Simulation summary

gallium antimonide GaSb (F4̄3m), Ge on Sb's site at the antiphase boundary on (110), -1 charge state, referenced to the corresponding site in the bulk | PBEsol on rescaled r2SCAN geometries (VASP) (remark: not checked against measurements) | site energy (1.2 Å from the fault's middle, beside 3 Ga and 1 Sb): -0.101 eV | site energy (3.2 Å from the fault's middle, beside 4 Ga): 0.019 eV
gaseous CoBr2, name: cobalt dibromide | ωB97M-V without VV10//ωB97X-D3(BJ) (remark: not checked against measurements) | mean static electronic polarizability: 10.8 Å³
reaction Si₃H₈* → SiH₃SiH₂* + SiH₃* on Ru/Si-terminated CsCl-type RuSi(110) | harmonic transition-state theory on RPBE//rev-vdW-DF2 (remark: an adsorbate has partly split; the barrier may be too low, as DFT didn't follow the whole path; it probably has a faster way to split) | log10 of the forward rate constant in s⁻¹ (200 °C): 1.8 | log10 of the forward rate constant in s⁻¹ (300 °C): 3.9 | log10 of the forward rate constant in s⁻¹ (400 °C): 5.3
wurtzite AlN alloyed with Ca and Si at 12.5% and 12.5% of the cation sites, respectively, zero stress, one Al₃₆Ca₆Si₆N₄₈ special quasirandom structure (SQS) | r2SCAN+rVV10 | longitudinal sound speed along c at open circuit: 10.25 km/s
bare Cu(111) surface, tricarbonyl(trimethylenemethane)ruthenium adsorbed on a full inhibitor layer of benzenethiol (bound by PhSH → C6H5S* + ½ H2; 5.4 per nm²), in-plane cell area 1.48 nm² | r2SCAN+rVV10 (remark: not checked against measurements) | molecular adsorption energy (negative if bound): -0.39 eV
freestanding (001)-oriented Hf₀.₅Zr₀.₅O₂ thin film 6 cation layers thick, cut from the ferroelectric orthorhombic Pca2_1 phase, polar axis c, Hf and Zr in alternate planes, 1×2 cell, with 2 × (OH⁻ added on the positive face and H⁺ added on the negative face), doped with 2 Y for Hf and 1 O vacancy per 53 Å² cell, dopants in the outermost cation layer at the polarization's negative face | r2SCAN+rVV10 (remark: not checked against measurements; sensitive to the arrangement of H) | change on doping in the vacuum-level step (polarization's positive face minus polarization's negative face): -0.77 eV
Al₃Zr intermetallic (I4/mmm), randomly placed interstitial O atoms, D023 phase, concentration of 2.9 per 100 lattice sites | DFT (PBEsol) | typical distance from O to the nearest O: 4.51 Å | typical distance from O to the nearest Zr: 2.18 Å | typical distance from O to the nearest Al: 1.83 Å | typical distance from Zr to the nearest Zr: 3.97 Å | typical distance from Zr to the nearest Al: 2.82 Å | typical distance from Al to the nearest Al: 2.83 Å
single interstitial Y atom in a-Ru₅₀Ta₅₀, inserted into the largest voids, then relaxed, average over sites | PBEsol on r2SCAN geometries (remark: the same calculation in r2SCAN missed its lab check; a learned potential made the glass; single hops understate the barrier to diffusion) | barrier of the easiest single hop: 2.01 eV